Calculated properties

Calculations on a randomly mixed alloy of CuAlTeS (I-42d, tetragonal) with r2SCAN+rVV10 yield a mixing enthalpy ΔH$_{mix}$ of 56.2 meV per atom, an alloy interaction parameter of 0.449 eV per shared site, a ρ$_{calc}$ of 4.67 g cm⁻³ and a relative excess volume V^E/V$_{Vegard}$ of -0.2 %.